First-principles data

Sn-substituted h-BN monolayer with an adjacent V_N, Sn on the B sublattice, free-standing was studied in rev-vdW-DF2, where its most stable charge with Fermi level in mid gap equals 0.00 e.

Within rev-vdW-DF2, sulfur occupying one molybdenum site in a single layer of 2H-MoS2 in vacuum with both in-plane lattice constants reduced by 2% is found to have a most stable charge with Fermi level in mid gap of 0.00 e.

Se on W's site in free-standing monolayer WSe2 (2H) under 2% biaxial tension was studied in r2SCAN+rVV10, where its most stable charge with Fermi level in mid gap equals 0.00 e.

Nb-for-Zr substitution in a freestanding 1T-phase ZrS2 monolayer was studied in r2SCAN+rVV10, where its most stable charge with Fermi level in mid gap equals 1 e.

Within HSE06 hybrid DFT, interstitial Cl inside the layer of free-standing monolayer BiOCl is found to have a most stable charge with Fermi level in mid gap of 1 e, a highest stable charge of 1 e and a lowest stable charge of 0.00 e.

W-site Hf in free-standing 2H-WS2 single layer was studied in dielectric-dependent range-separated hybrid r2SCAN, where its most stable charge with Fermi level in mid gap equals -1 e, its highest stable charge equals 1 e and its lowest stable charge equals -2 e.

a single C-for-N substitution in a free-standing monolayer of beta-ZrNCl was studied in r2SCAN+rVV10 (remark: a further charge may be stable), where its most stable charge with Fermi level in mid gap equals -1 e.

Within r2SCAN+rVV10, Mo-site Cu in free-standing 2H-MoTe2 single layer is found to have a most stable charge with Fermi level in mid gap of 0.00 e.

Within HSE06 hybrid DFT, NH substituting for Se in freestanding monolayer 2H-MoSe2 is found to have a most stable charge with Fermi level in mid gap of 0.00 e and an only stable charge of 0.00 e.

Within HSE06 hybrid DFT, the P adatom defect in free-standing monolayer phosphorene is found to have a most stable charge with Fermi level in mid gap of 0.00 e, a highest stable charge of 1 e and a lowest stable charge of -1 e.

Within dielectric-dependent range-separated hybrid r2SCAN, Ag-for-Sn substitution in a freestanding 1T-phase SnS2 monolayer is found to have a most stable charge with Fermi level in mid gap of 0.00 e, a highest stable charge of 1 e and a lowest stable charge of -2 e.

N-for-S substitution in a freestanding 1T-phase HfS2 monolayer was studied in dielectric-dependent range-separated hybrid r2SCAN, where its most stable charge with Fermi level in mid gap equals -1 e, its highest stable charge equals 1 e and its lowest stable charge equals -1 e.

O adatom on free-standing monolayer GaS was studied in rev-vdW-DF2, where its most stable charge with Fermi level in mid gap equals 0.00 e.

Ni_i (intralayer) in free-standing monolayer 1T-PtSe2 was studied in rev-vdW-DF2, where its most stable charge with Fermi level in mid gap equals 0.00 e.

Si monovacancy in a free-standing MoSi2N4 monolayer was studied in dielectric-dependent range-separated hybrid r2SCAN (remark: a further charge may be stable), where its most stable charge with Fermi level in mid gap equals -1 e, its highest stable charge equals 0.00 e and its lowest stable charge equals -2 e.